Simulation summary

Task: estimate the r2SCAN+rVV10 result for Bi at the Pb position in rhombohedral La2 O6 Pb1 Ti1 (R3) (1-in-4 replacement).
Answer: energy of substitution 1.08 eV

Q: What does r2SCAN give for a (11-20) slab of hexagonal Mo1 N3 Ta2 (P-6m2) (7.3-Å-thick slab)?
A: The work function is 4.57 eV.

Task: estimate the SCAN result for orthorhombic Cd3 Pb2 S8 Sn3 (Pmm2) (remark: doubtful: it includes the strain energy of another functional's geometry).
Answer: alloy formation enthalpy from the Pmm2 parent compounds Pb5Sn3S8 and Cd5Sn3S8 30.00 meV atom⁻¹

Q: What does MS0 give for a (100) slab of orthorhombic Ag2 Au1 (Immm) (7.1-Å-thick slab) (remark: doubtful: it includes the strain energy of another functional's geometry)?
A: The surface energy is 1.10 J/m².

Task: estimate the PET-MAD-S 1.6 (machine-learned potential) result for monoclinic Ba3 Bi2 Cl3 Sb1 Sr3 (Cm).
Answer: bulk modulus B 22 GPa

Task: estimate the r2SCAN result for Re substituting for Sr (9-fold site) in Ruddlesden–Popper Sr3Ti2O7 (I4/mmm) (1 in 12).
Answer: total spin moment per cell 1 Bohr magnetons

Q: What does vdW-DF3-opt1 give for Sn substituting for Cu in infinite-layer SrCuO2 (P4/mmm) (1 in 8) (remark: doubtful: it includes the strain energy of another functional's geometry)?
A: The energy of substitution is -1.06 eV.

Task: estimate the HSE06 result for Ga substituting for B in MgRh3B (Pm-3m) (25% Ga).
Answer: density of states N(E) averaged over approximately EF ± 0.4 eV 0.521 states/eV per atom

Q: What does SevenNet-l3i5 (machine-learned potential) give for orthorhombic Ga1 In2 Mg3 (Cmmm)?
A: The bulk modulus B is 41 GPa.

Task: estimate the PBEsol result for tetragonal Cu1 Nb6 Ni1 (I4/mmm).
Answer: lowest optical phonon frequency at Γ (imaginary shown as negative) 44.69 1/cm

Q: What does PBEsol+DMFT give for orthorhombic Cs1 Gd1 Mn1 Se3 (Cmcm) (remark: not the ground state)?
A: The maximum dynamically screened moment of a d shell in the paramagnetic state is 4.688 Bohr magnetons and the maximum short-time (τ = 0) d-shell moment is 4.722 Bohr magnetons.

Q: What does HSE06 give for tetragonal Nb1 Pd8 (I4/mmm) (remark: doubtful: it includes the strain energy of another functional's geometry)?
A: The enthalpy of formation is -0.39 eV atom⁻¹.

Task: estimate the PBEsol result for the (11-20) surface of CrN (P63/mmc) (4.0 Å film).
Answer: work function 4.38 eV

Task: estimate the r2SCAN+SOC result for tetragonal Al3 Hf12 Ti1 (P4/mmm).
Answer: density of states N(E) averaged over approximately EF ± 0.4 eV 0.945 states/eV per atom

Task: estimate the N12 result for a (001) slab of cotunnite-type manganous fluoride (Pnma) (10.3-Å-thick slab) (remark: not the ground state).
Answer: total magnetic moment per atom 1.67 Bohr magnetons per atom

Task: estimate the r2SCAN+SOC result for a neutral missing N atom in trigonal N3 Ta2 W1 (P3) (supercell of 36 atoms).
Answer: density of states N(E) averaged over approximately EF ± 0.4 eV 0.318 states/eV per atom

Task: estimate the SG4 result for orthorhombic Al1 Au3 Ni4 (Fmmm) (remark: doubtful: the average over energy may be far from the value at the Fermi level itself, and can even change the other way).
Answer: density of states N(E) averaged over approximately EF ± 0.4 eV 0.887 states/eV per atom

Task: estimate the PBEsol result for As at the S position (site 2 of 3) in orthorhombic S3 Sr2 Zn1 (Pnma) (1-in-24 replacement).
Answer: energy of substitution 3.12 eV

Q: What does HISS give for a (100) slab of tetragonal Ag1 Cd2 Ga1 Se4 (I-42m) (9.0-Å-thick slab)?
A: The electron affinity is 4.53 eV.

Q: What does PBEsol give for the (110) surface of VPdAu (I4mm) (7.8 Å film)?
A: The work function is 4.69 eV.

Task: estimate the LDA result for Sc at the Fe position in tetragonal iron disilicide (Sc doping level: 12.5%).
Answer: density of states N(E) averaged over approximately EF ± 0.4 eV 0.526 states/eV per atom, total spin moment per cell 0.025 Bohr magnetons and maximum site-projected spin moment 0.004 Bohr magnetons

Task: estimate the r2SCAN+rVV10 result for a (010) slab of monoclinic Al1 Nb1 O7 Sc2 (Cm) (4.4-Å-thick slab).
Answer: IP 5.83 eV

Task: estimate the BEEF-vdW result for a sheet of Zr3TaS8 (R-3m) (1 layer).
Answer: calculated band gap Eg 0.00 eV

Q: What does SOGGA give for Ta at the Zr position (next to 6 N) in rhombohedral C2 Hf3 N3 Zr2 (R3m) (Ta doping level: 25%)?
A: The density of states N(E) averaged over approximately EF ± 0.4 eV is 0.260 states/eV per atom.